DFT results

compound & space group & system & theory & remark & result \\
\hline
Cs2Rb2K4PdPt3Te8 & P1 & - & MACE-MPA-0 (machine-learned potential) & - & shear modulus (Hill average) 7.02 GPa; Young's modulus (Hill average) 18.97 GPa; highest zone-centre vibration of the computed cell 178.8 cm⁻¹; energy of mixing from CsRbK2Pt2Te4 and CsRbK2Pd2Te4 in the C2 structure -1.111 meV/atom; Poisson's ratio (Hill average) 0.351; longitudinal speed of sound in a polycrystal 2.407 km/s \\
HfTiS$_{2}$Se$_{2}$ & Pm, monoclinic & nanosheet, 3 layers & DFT (LDA) & - & calculated band gap 0.00 eV \\
ZrMoN$_{2}$ (010) & Pnma, orthorhombic & 4.5 Å film & DFT-r2SCAN & - & work function 3.72 eV \\
TiAgAl$_{2}$ (110) & P4mm, tetragonal & 10.5 Å film & DFT-PBEsol & - & density of states within about 0.2 eV of the Fermi level 0.655 states/eV per atom \\
AuCu$_{2}$Zn (100) & I-4m2, tetragonal & 3.8 Å film & optB88-vdW & - & calculated band gap 0.00 eV \\
TiAlN & I-4m2 & (100) surface, 4.2 Å film & rMS-RPBEl & - & work function 3.11 eV \\
Pd$_{3}$NiCu$_{2}$ (110) & P4/mmm, tetragonal & 8.3 Å film & PBEsol+DMFT & - & largest lasting moment of a d shell in the paramagnet 0.939 μB; largest instantaneous moment of a d shell 1.054 μB \\
CoPt$_{2}$ (110) & I4$_{1}$/amd, tetragonal & 8.0 Å film & DFT-r2SCAN & - & net moment 0.97 μB per atom \\
SrPbTi$_{2}$O$_{6}$ & P-1, triclinic & $\mathrm{V_{Ti}}^{0}$ center (site 1 of 2), 40-atom cell & DFT-r2SCAN & - & mean outward shift of the defect site's first shell of neighbours 0.544 Å; largest shift of a host atom 2.645 Å \\
TiNi2CuAl2 & Amm2 & (010) surface, 4.2 Å film & DFT-HSE06 & doubtful: it includes the strain energy of another functional's geometry & surface energy 1.59 J/m² \\
Sr2IrCoSi2 & P-4m2 & neutral Ir-on-Si antisite, 24-atom cell & r²SCAN+rVV10 & - & density of states within about 0.4 eV of the Fermi level 0.611 states/eV per atom \\
CaCoTeO5 & C2/c & - & PET-OMat-S (machine-learned potential) & without LO-TO splitting & top optical phonon 714 cm⁻¹ \\
VAu$_{6}$Ag & P4/mmm, tetragonal & $\mathrm{Va_{Au}}^{0}$ center (next to 4 Ag and 8 Au), 32-atom cell & DFT-HSE06 & - & net spin moment of the cell 0.000 μB \\
MgLa2GeO6 & R-3 & Pb substituting for La, 1 in 6 & DFT-PBEsol & - & net spin moment of the cell 0.985 μB; largest spin moment on one atom 0.186 μB \\
ZrCo2Ni4 & I4/mmm & - & HISS & - & density of states within about 0.2 eV of the Fermi level 0.345 states/eV per atom; spin polarisation near the Fermi level -22.88 %; largest spin moment on one atom 2.184 μB \\
Hf$_{3}$Zr$_{2}$Se$_{10}$ & - & nanosheet & HSEsol & - & calculated widest gap near the Fermi level 1.233 eV; calculated gap between filled and empty levels 1.233 eV \\
CaNi4Sn2 & I4/mcm & (101) surface, 13.6 Å film & DFT (LDA) & - & density of states within about 0.2 eV of the Fermi level 0.679 states/eV per atom \\
Y$_{4}$ScSb$_{5}$ (100) & I4/m, tetragonal & 14.4 Å film & SevenNet-l3i5 (machine-learned potential) & - & surface energy 0.78 J/m² \\
MnSe & P63/mmc & (11-20) surface, 9.4 Å film & DFT-PBEsol & not the ground state & work function 4.52 eV \\
UO$_{2}$Br & Cmcm, orthorhombic & - & rVV10 & - & largest spin moment on one atom 0.862 μB \\
KAs$_{4}$O$_{6}$Br & P6/mmm, hexagonal & $\mathrm{Sn_{As}}$ center, 1 in 12 & DFT-r2SCAN & - & substitution energy 0.42 eV \\
GaAl$_{4}$P$_{4}$As & Cm, monoclinic & $\mathrm{Al_{P}}^{0}$ center (site 2 of 4), 30-atom cell & DFT (LDA) & doubtful: the moment doesn't fit the electron count, so bands are partly filled on this k-mesh & net spin moment of the cell 0.778 μB; largest spin moment on one atom 0.078 μB \\
WAg (100) & Cmme, orthorhombic & 7.9 Å film & v2-sregTM & - & density of states within about 0.2 eV of the Fermi level 0.448 states/eV per atom \\
CuCd$_{2}$GaS$_{4}$ & Cm, monoclinic & $\mathrm{Ge_{Ga}}$ center, 1 in 4 & DFT-r2SCAN & - & substitution energy 1.75 eV \\